r2SCAN+rVV10 gives europium-151 Mössbauer spectra of BaEuMgAs2 [Cmc2_1] an isomer shift against EuF3 (Eu) of -9.4 mm/s, a quadrupole coupling (Eu) of 11.60 mm/s, a field gradient Vzz (Eu) of 9.23 ×10²¹ V/m² and a field gradient's asymmetry (Eu) of 0.15.
r2SCAN+U predicts that NiGa2CrO6 [C2/c] has an elastic constant (C44) of 93.6 GPa, an elastic constant (C55) of 70.4 GPa, an elastic constant (C66) of 53.7 GPa, an elastic constant (C15) of 9.2 GPa, an elastic constant (C25) of 21.1 GPa and an elastic constant (C35) of -16.7 GPa.
r2SCAN+rVV10 shifted to the HSE06 gap gives CsUTe2Cl [P2_1/m] a refractive index at long wavelengths of 2.37, an electronic permittivity of 5.62, a refractive index at 589 nm of 2.40, a birefringence at long wavelengths of 0.468, a birefringence at 589 nm of 0.610 and an onset of direct absorption at 1 per μm of 1.72 eV.
r2SCAN+U predicts that Na2CaNiF6 [P21/c] has a mean Bader basin volume (Na) of 8.4 Å³, a mean Bader basin volume (Ca) of 11.4 Å³, a mean Bader basin volume (Ni) of 8.8 Å³ and a mean Bader basin volume (F) of 15.0 Å³.